Calculated properties

When a titanium atom occupying a gallium lattice site in zinc-blende gallium monoarsenide (charge 0, spin 1/2, about D2d symmetry) is calculated with DFT-HSE06, the net spin on all the As atoms is -0.04 electrons, the net spin on all the Ga atoms is 0.04 electrons and the net spin on all the Ti atoms is 1.00 electrons. We ran PBEsol on HSE06 geometries on an arsenic atom occupying a nitrogen lattice site complexed with a calcium atom occupying a gallium lattice site in alpha-gallium mononitride (charge +2, spin 1/2, about C1 symmetry) and found that its net spin on all the As atoms is 0.36 electrons, its net spin on all the Ca atoms is 0.02 electrons, its net spin on all the Ga atoms is 0.13 electrons and its net spin on all the N atoms is 0.49 electrons. We ran PBEsol on HSE06 geometries on a substitutional arsenic atom complexed with interstitial carbon in cubic C (carbon) (space group Fd-3m) (charge 0, spin 1/2, about Cs symmetry) (remark: its atoms moved far from the named sites) and found that its net spin on all the As atoms is 0.00 electrons and its net spin on all the C atoms is 1.00 electrons. We ran r²SCAN on HSE06 geometries on an arsenic atom occupying a silicon lattice site complexed with a tin atom occupying a silicon lattice site in α-quartz silicon(IV) oxide (space group P3_221) (charge 0, spin 1/2, about C1 symmetry) (remark: this charge is never the stable one) and found that its net spin on all the As atoms is 0.42 electrons, its net spin on all the O atoms is 0.56 electrons, its net spin on all the Si atoms is 0.02 electrons and its net spin on all the Sn atoms is 0.00 electrons.